DFT results

We ran HSE06+D3(BJ) on a complex of one oxygen vacancy and 2 fluorine atoms near the interface of amorphous HfO₂ on single-layer MoS₂ (1.1 Å into the a-HfO₂ from interface 1) (remark: one site in one model; the defect moves or rebonds away from this site; a lower structure may be missing; not checked against measurements) and found that its binding energy (positive if bound) relative to 2 separate atoms of interstitial F 5.1 Å into the amorphous HfO2 (Fermi level at the VBM of monolayer MoS2) is 3.04 eV, its binding energy (positive if bound) relative to 2 separate atoms of interstitial F 5.1 Å into the amorphous HfO2 (Fermi level at mid-gap of monolayer MoS2) is 3.04 eV and its binding energy (positive if bound) relative to 2 separate atoms of interstitial F 5.1 Å into the amorphous HfO2 (Fermi level at the CBM of monolayer MoS2) is 3.04 eV.